First-principles data

## TiZrC (23.3% Ti) (Fm-3m), disordered solid solution
r2SCAN results
mean nearest neighbour distances (Ti–C): 2.27 Å
mean nearest neighbour distances (Zr–C): 2.33 Å

## As2S1.5Se1.5 (P21/c), random alloy
r2SCAN+rVV10 results
mean nearest neighbour distances (As–S): 2.28 Å
mean nearest neighbour distances (As–Se): 2.42 Å

## Sc0.25Mg0.75Pd3 (Pm-3m), disordered solid solution
r2SCAN results
mean nearest neighbour distances (Sc–Pd): 2.79 Å
mean nearest neighbour distances (Mg–Pd): 2.79 Å

## Cu2HgSnTe1.5S2.5 (I-42m), disordered solid solution
r2SCAN+rVV10 results
mean nearest neighbour distances (Cu–Te): 2.58 Å
mean nearest neighbour distances (Cu–S): 2.30 Å
mean nearest neighbour distances (Hg–Te): 2.78 Å
mean nearest neighbour distances (Hg–S): 2.60 Å
mean nearest neighbour distances (Sn–Te): 2.75 Å
mean nearest neighbour distances (Sn–S): 2.47 Å

## Zn2VPO7 (C2/m), disordered solid solution
r2SCAN results
mean nearest neighbour distances (V–O): 1.71 Å
mean nearest neighbour distances (P–O): 1.54 Å

## Al0.633Mn0.367Sb (F-43m), disordered solid solution
r2SCAN+rVV10 results
mean nearest neighbour distances (Al–Sb): 2.67 Å
mean nearest neighbour distances (Mn–Sb): 2.68 Å

## Ga0.867Ru0.133Sb (F-43m), random alloy
r2SCAN+rVV10 results
mean nearest neighbour distances (Ga–Sb): 2.65 Å
mean nearest neighbour distances (Ru–Sb): 2.53 Å

## Ba2LaNb0.5Bi0.5O6 (C2/m), random alloy
r2SCAN results
mean nearest neighbour distances (Nb–O): 2.01 Å
mean nearest neighbour distances (Bi–O): 2.10 Å

## Nb3Te0.75Rh0.25 (Pm-3n), disordered solid solution
r2SCAN results
mean nearest neighbour distances (Nb–Te): 2.94 Å
mean nearest neighbour distances (Nb–Rh): 2.90 Å

## CaV0.5Fe0.5O3 (Pnma), random alloy
r2SCAN+U results
mean nearest neighbour distances (V–O): 1.93 Å
mean nearest neighbour distances (Fe–O): 2.02 Å

## AlN0.933As0.067 (P63mc), disordered solid solution
r2SCAN results
mean nearest neighbour distances (Al–N): 1.91 Å
mean nearest neighbour distances (Al–As): 2.27 Å

## (Ga0.896Al0.104)2O3 (R-3c), disordered solid solution
r2SCAN results
mean nearest neighbour distances (Ga–O): 2.00 Å
mean nearest neighbour distances (Al–O): 1.94 Å

## (Lu0.65Bi0.35)2Sn2O7 (Fd-3m), disordered solid solution
r2SCAN results
mean nearest neighbour distances (Lu–O): 2.42 Å
mean nearest neighbour distances (Bi–O): 2.53 Å

## Mo0.25Mn0.75O2 (P42/mnm), disordered solid solution
r2SCAN+U results
mean nearest neighbour distances (Mo–O): 1.96 Å
mean nearest neighbour distances (Mn–O): 1.94 Å

## (Sc0.75Gd0.25)2O3 (Ia-3), disordered solid solution
r2SCAN results
mean nearest neighbour distances (Sc–O): 2.14 Å
mean nearest neighbour distances (Gd–O): 2.28 Å

## Li0.5Ag0.5TaO3 (R3c), random alloy
r2SCAN results
mean nearest neighbour distances (Li–O): 2.25 Å
mean nearest neighbour distances (Ag–O): 2.54 Å